Calculated properties

DFT-PBEsol predicts that S diffusion along the Σ5 (001) twist grain boundary in fcc Ir (remark: the same calculation in r2SCAN missed its lab check) has a solute segregation energy from the preferred site in bulk iridium (negative for binding) of -1.63 eV.